Computed values

compound  space group  case  measured  method  remark  result
hexagonal Ti<sub>4</sub>Co<sub>3</sub>  P6<sub>3</sub>/m  (0001)-oriented surface, 4.2 Å thick film  -  vdW-DF-cx  doubtful: it includes the strain energy of another functional's geometry  surface energy per unit area 2.44 J/m^2
monoclinic Sc<sub>5</sub>SiTe<sub>5</sub>  C2/m  -  -  HSE06  doubtful: it includes the strain energy of another functional's geometry  formation enthalpy -1.32 eV per atom
monoclinic PbMn<sub>2</sub>I<sub>6</sub>  C2/m  -  -  rVV10  without LO-TO splitting  maximum zone-center phonon frequency (no LO-TO splitting) 152 cm⁻¹
Ga2AsSb  I-42d  Se substituting for As, 1 in 8  undoped GaAs0.5Sb0.5 (alloy, F-43m): band gap 0.81 eV  r2SCAN  -  calculated largest energy gap near the Fermi level 0.431 eV; calculated E<sub>gap</sub> (HOMO-LUMO) 0.000 eV
rhombohedral In<sub>3</sub>Ga<sub>4</sub>P<sub>3</sub>As<sub>4</sub>  R3m  substitutional Cd impurity at the In site (Cd<sub>In</sub>) (next to 4 As), sublattice concentration 1/9  -  LDA  doubtful: it includes the strain energy of another functional's geometry  substitution energy E<sub>sub</sub> 0.62 eV
monoclinic Na<sub>6</sub>H<sub>2</sub>Cl<sub>3</sub>F  Cm  -  -  HSEsol  -  m<sub>e</sub>* 0.48 m_e
rhombohedral MgZnSeTe  R3m  substitutional P impurity at the Se site (P<sub>Se</sub>), sublattice concentration 1/16  -  PBEsol  -  substitution energy E<sub>sub</sub> 2.34 eV
tetragonal La<sub>2</sub>Pd<sub>2</sub>PAsO<sub>2</sub>  P4mm  neutral As antisite on the P site (As<sub>P</sub>), 32 atoms/cell  -  HSE06  -  DOS near E<sub>F</sub> (about ±0.4 eV) 0.302 states/eV per atom
tetragonal Y<sub>5</sub>PdAl<sub>4</sub>  P4/mmm  (110)-oriented surface, 7.5 Å thick film  -  r2SCAN  -  average nearest-neighbor distance ⟨d<sub>NN</sub>⟩ 3.050 Å; film thickness t from the outermost nuclear positions 5.455 Å; shortest interatomic distance d<sub>min</sub> 2.816 Å
monoclinic Pb<sub>6</sub>Sn<sub>6</sub>S<sub>8</sub>TeSe<sub>3</sub>  Cm  -  -  PET-OMAD-S (machine-learned potential)  -  polycrystalline transverse sound velocity 1.901 km s⁻¹; Θ<sub>D</sub> (elastic) 213.5 K
orthorhombic ordered Cd<sub>0.25</sub>Mg<sub>0.75</sub>Te  Pmm2  -  -  PBEsol  -  directional harmonic mean hole mass ⟨1/m<sub>h</sub>*⟩⁻¹ 0.345 m_e
wolframite-type NiMoO<sub>4</sub>  P2/c  substitutional Nb impurity at the Ni site (Nb<sub>Ni</sub>), sublattice concentration 1/4  -  r2SCAN  not the ground state; doubtful  net magnetic moment of the simulation cell (spin only) 3 Bohr magnetons; max. atomic spin moment m<sub>s</sub> 1.580 Bohr magnetons
tetragonal RuSn<sub>2</sub>  I4/mcm  -  -  PBEsol  -  DOS near E<sub>F</sub> (about ±0.4 eV) 0.667 states/eV per atom
AgCuF3  Pnma  (100) surface, 8.3 Å film  -  HSE06  doubtful  magnetization M 0.20 μ_B/atom
Y3PtAl3Ge2  P-62m  (10-10) surface, 12.0 Å film  -  LDA  -  DOS near E<sub>F</sub> (about ±0.2 eV) 0.271 states/eV per atom
MgSc4Zr  P4/mmm  Lu substituting for Sc (next to 8 Sc and 4 Zr), 1 in 16  -  r2SCAN+SOC  -  DOS near E<sub>F</sub> (about ±0.4 eV) 1.358 states/eV per atom
orthorhombic RhSi<sub>2</sub>  Cmce  neutral interstitial Si (Si<sub>i</sub>), 48 atoms/cell  -  r2SCAN  -  maximum host-atom displacement 2.350 Å
rhombohedral ZrAuCu<sub>3</sub>Ni  R3m  -  -  HLE17  -  calculated band gap 0.00 eV
Rb2SrSn2Se4  C2/m  (100) surface, 7.9 Å film  -  LAK  doubtful: it includes the strain energy of another functional's geometry  surface energy per unit area 0.15 J/m^2
Ca3MgO4  Cmmm  -  -  vdW-DF-cx  -  G<sub>H</sub> 83.11 GPa; VRH Young's modulus 201.6 GPa; Voigt-Reuss-Hill Poisson ratio ν<sub>VRH</sub> 0.213; polycrystalline longitudinal sound velocity 8.211 km s⁻¹; polycrystalline transverse sound velocity 4.958 km s⁻¹; Θ<sub>D</sub> (elastic) 697.6 K
monoclinic ScGaAl<sub>6</sub>N<sub>8</sub>  Pm  neutral Al vacancy (V<sub>Al</sub>) (site 5 of 6), 32 atoms/cell  -  revPBE0  doubtful: the moment doesn't fit the electron count, so bands are partly filled on this k-mesh  calculated largest energy gap near the Fermi level 2.016 eV; calculated E<sub>gap</sub> (HOMO-LUMO) 0.000 eV; net magnetic moment of the simulation cell (spin only) 2 Bohr magnetons; max. atomic spin moment m<sub>s</sub> 0.558 Bohr magnetons
tetragonal BaAl<sub>2</sub>S<sub>4</sub>  I422  (100)-oriented surface, 7.7 Å thick film  -  PBEsol  -  EA 2.76 eV
FeB-type TiB  -  substitutional O impurity at the B site (O<sub>B</sub>), sublattice concentration 1/16  -  PBEsol  -  DOS near E<sub>F</sub> (about ±0.4 eV) 0.522 states/eV per atom
monoclinic VFe<sub>2</sub>Pt<sub>2</sub>  C2/m  (001)-oriented surface, 8.5 Å thick film  -  PBEsol  doubtful  DOS near E<sub>F</sub> (about ±0.2 eV) 1.080 states/eV per atom; spin polarization ratio near the Fermi energy -34.74 %; max. atomic spin moment m<sub>s</sub> 2.763 Bohr magnetons